Task: estimate the harmonic transition-state theory on RPBE//rev-vdW-DF2 result for MoOF3* → MoOF2* + F* on Mo(110) precovered with 10.7 O/nm² (1.12 nm² cell) (remark: the layer rearranges into a higher form than its reference, and a lower one may exist; an adsorbed state may be short-lived; the layer has a lower arrangement that the search missed).
Answer: log10 of the backward rate constant in s⁻¹ (300 °C, per site at unit coverages) 1.9

Task: estimate the harmonic transition-state theory on rev-vdW-DF2 result for the reaction SiH2OC(CH3)(CHC(CH3)(O))* → SiHOC(CH3)(CHC(CH3)(O))* + H* on Ru(10-11) (remark: this method missed its lab check on barriers; no saddle, as the path falls straight to the products; a reactant or product has no intact minimum; further bonds break past the saddle).
Answer: log10 of the backward rate constant in s⁻¹ (300 °C, per site at unit coverages) 13.1

Task: estimate the harmonic transition-state theory on optB88-vdW//rev-vdW-DF2 result for loss of one I atom from adsorbed MoOI4 to the surface, forming MoOI3* and I*, on Si-terminated MoSi2(112) in the tetragonal phase (remark: the same calculation in rev-vdW-DF2 missed its lab check on barriers).
Answer: log10 of the backward rate constant in s⁻¹ (300 °C, per site at unit coverages) 0.4 and log10 of the reaction probability per collision from the gas (300 °C) 0.0